DFT results

Within PBEsol, AlGaP2 (Pmm2) is found to have a formation energy of -0.49 eV/atom.

In4Pt2LuY (Amm2) was studied in PBEsol, where its formation energy equals -0.76 eV/atom.

ZnNiCl6 (R-3) was studied in HSE06 (remark: doubtful: it includes the strain energy of another functional's geometry), where its formation energy equals -0.56 eV/atom.

AlAuSTe (I212121) was studied in r2SCAN (remark: doubtful: it includes the strain energy of another functional's geometry), where its formation energy equals -0.49 eV/atom.

In4Au3ZnMg2Sr2 (Cm) was studied in r2SCAN, where its formation energy equals -0.52 eV/atom.

Fe6GeSn (P4/mmm) was studied in PBEsol, where its formation energy equals -0.05 eV/atom.

TlCaO6I (P312) was studied in r²SCAN-L, where its formation energy equals -1.19 eV/atom.

Within RPA@r²SCAN, Ti2C (P-3m1) is found to have a formation energy of -0.64 eV/atom.

MoW3Si8 (Cmmm) was studied in r2SCAN, where its formation energy equals -0.34 eV/atom.

Within PBEsol, V5Hf4 (I4/mmm) is found to have a formation energy of 0.16 eV/atom.

Within PBEsol, Ni5Bi3In4 (P3m1) is found to have a formation energy of 0.06 eV/atom.

NiCuGaAl (F-43m) was studied in LDA, where its formation energy equals -0.35 eV/atom.